First-principles data

r2SCAN+SOC gives an Au atom occupying a Pd lattice site (site 1 of 4) in tetragonal Hf2Pd9Sn in P4/mmm, No. 123 (1 in 18) an average DOS within approximately ±0.4 eV of the Fermi level of 0.235 states/eV per atom.
r2SCAN+D4+SOC predicts that the (11-20) surface plane of rhombohedral BaSrNCl in R3m, No. 160 (15.7 Å film) has a surface energy per unit area of 0.68 J/m2.
DFT (r2SCAN) gives the (11-20) surface of ScPdSi in P-6m2 (6.3 Å film) (remark: doubtful: the cells may differ in a second way, such as a distortion that only some of them made, so their differences needn't come from the stated change) a separation of the closest pair of atoms of 2.398 Å.
DFT (r2SCAN) predicts that a neutral O vacancy (next to 2 Nb) in NaBa3Nb2O9 in P-3m1 (30-atom cell, from the pure elements) has a formation energy of -0.31 eV.